compound, theory, remark, "[1-10] diffusion activation energy, migration plus any defect formation [eV]", "[33-2] diffusion activation energy, migration plus any defect formation [eV]", activation energy in the easiest direction minus the bulk value [eV], "Qgb,min − Q_bulk + E_seg [eV]"
Ag diffusion along the Σ11 (113)[1-10] symmetric tilt grain boundary in fcc Cu, RPBE, the same calculation in r2SCAN missed its lab check, 1.14, 1.49, -0.42, -0.62